Simulation summary

PtSe2 monolayer in contact with Pd (111) by r2SCAN+rVV10 with HSE06 band edges (remark: this method failed a lab check: a barrier's change between two contacts, against spectra) -> Schottky barrier height for electrons 1.16 eV, Schottky barrier height for holes 0.578 eV
Pm-3m HoMg (110) contact to P3_221 SiO2 (10-10) by r2SCAN+rVV10 with HSE06 band edges (remark: this method failed a lab check: a barrier's change between two metals on one substrate; 4f levels left out) -> Schottky barrier height for electrons 2.47 eV, Schottky barrier height for holes 5.39 eV
P-6m2 WN (10-10) contact to P6_3/mmc CuAlO2 (10-10), coincidence cell 2 by r2SCAN+rVV10 with HSE06 band edges (remark: this method failed a lab check: a barrier's change between two metals on one substrate) -> Schottky barrier height for electrons 1.48 eV, Schottky barrier height for holes 2.02 eV
Pm-3m CsPbBr3(100) on Pm-3m BaZrO3(100) by r2SCAN+rVV10 with HSE06 band edges -> ΔE_v (CsPbBr3 relative to BaZrO3) 2.74 eV, ΔE_c (CsPbBr3 relative to BaZrO3) -0.914 eV
Pbam PbZrO3 (001)/P4mm BaTiO3 (110) interface, coincidence cell 2 by r2SCAN+rVV10 -> W_sep 1.21 J/m^2, shortest nearest-neighbour distance across the interface 2.11 Å, interface dipole 0.663 eV
I4_1/amd Mo2N (101) contact to R-3m Ba2NF (10-14) by r2SCAN+rVV10 with HSE06 band edges (remark: this method failed a lab check: a barrier's change between two metals on one substrate) -> Schottky barrier height for electrons 0.241 eV, Schottky barrier height for holes 1.60 eV
CrGe2 in I4/mmm by r²SCAN -> shear modulus 61 GPa, Young's modulus of elasticity 138 GPa
Y4Ti3SnO14 in R-3m by r²SCAN -> formation energy per atom -3.44 eV per atom